First-principles data

1. NSnY2 (10-10) surface (P6_3/mmc), 15.1 Å slab: r2SCAN meta-GGA work function 3.4 eV
2. FePt4Pd4 (I4/mmm), neutral C interstitial, 27-atom cell: r2SCAN meta-GGA (remark: doubtful) net spin moment of the cell 18.06 μB